Simulation summary

| Compound | Symmetry | Functional | Density [g/cm³] | Energy above competing phases [meV/atom] | Cohesive energy [eV/atom] | States at Fermi level [per eV per atom] |
|---|---|---|---|---|---|---|
| MnLa2TlS5 | I4/mcm | r²SCAN | 5.21 | 86 | 4.76 | 0.49 |
| Sn4Ir4Ba3 | I-43m | GGA-PBE | 9.63 | -12 | 4.80 | 0.69 |